compound & space group & case & experiment & functional & remark & E$_{surf}$ [J m⁻²] \\
\hline
potassium gold(III) chloride(100) surface & #140 & 3.5 Å slab & - & PET-OMAD-S+D3(BJ) (machine-learned potential) & - & 0.21 \\
Cd3Se2Te & Cmc21 & (110) surface, 8.7 Å film & - & PET-OMAD-S (machine-learned potential) & - & 0.26 \\
hafnium titanium nitride (HfTiN$_2$) & P$\bar{6}$m2 & (11$\bar{2}$0) facet, 6.1 Å film & - & PBEsol & - & 2.89 \\
PtIr & R-3m & (11-20) surface, 6.9 Å film & - & PBEsol & - & 2.68 \\
Ge5S2Te3 & Cm & (010) surface, 6.0 Å film & - & PBEsol & - & 0.43 \\
Zn$_5$S$_2$SeTe$_2$ & Imm2 & (0 1 0) facet, 8.2 Å film & - & Stillinger-Weber (force field) & - & 0.87 \\
magnesium zinc oxide (MgZn$_3$O$_4$) & Cm & (0 1 0) facet, 4.9 Å film & - & RPBE & doubtful: it includes the strain energy of another functional's geometry & 1.15 \\
TiGeSi & F222 & (1 1 0) facet, 8.5 Å film & - & LDA & doubtful: it includes the strain energy of another functional's geometry & 2.18 \\
LaSO & Cmce & (1 1 0) facet, 5.4 Å film & - & r²SCAN & - & 0.96 \\
α-quartz SiO$_2$ & - & (0001) facet, 5.5 Å film & SiO2 (quartz, P3121): mean surface energy 0.78 J/m² (powder) & Vashishta (force field) & - & 0.36 \\
AgInGe$_2$O$_6$ & R$\bar{3}$ & (11$\bar{2}$0) facet, 10.4 Å film & - & MACE-MPA-0 (machine-learned potential) & - & 0.41 \\
Ta$_3$Ge$_5$Si & C2 & (0 0 1) facet, 20.3 Å film & - & PBE & - & 1.66 \\
MoGeSi & I4mm & (1 1 0) facet, 7.0 Å film & - & PBEsol & doubtful: it includes the strain energy of another functional's geometry & 2.15 \\
orthorhombic PtSi & - & (0 1 0) facet, 5.4 Å film & - & PBE+rVV10L & doubtful: it includes the strain energy of another functional's geometry & 1.74 \\
iron boride (FeB) & Cmcm & (0 0 1) facet, 5.9 Å film & - & PET-OMat-S (machine-learned potential) & - & 3.04 \\
Ca2NH & P-3m1 & (10-10) surface, 15.0 Å film & - & PET-OMat-S+D3(BJ) (machine-learned potential) & - & 0.92 \\